DFT results

amorphous Si86Mg14 oxide / r²SCAN with HSE06's shift (remark: a learned potential made the glass) / calculated E_Tauc 6.98 eV / refractive index at 633 nm 1.488
non-crystalline As7Ge15Se78 / r²SCAN with HSE06's shift (remark: a learned potential made the glass; this method failed a lab check: Tauc gap, between like materials) / calculated E_Tauc 1.75 eV
non-crystalline Nb2O5-TiO2 (33.3 mol% Nb2O5, balance TiO2) / r²SCAN with HSE06's shift (remark: a learned potential made the glass) / calculated E_Tauc 4.04 eV / refractive index at 633 nm 2.312
amorphous Al70Nb24La6 oxide / r²SCAN with HSE06's shift (remark: a learned potential made the glass) / calculated E_Tauc 4.48 eV / refractive index at 633 nm 1.849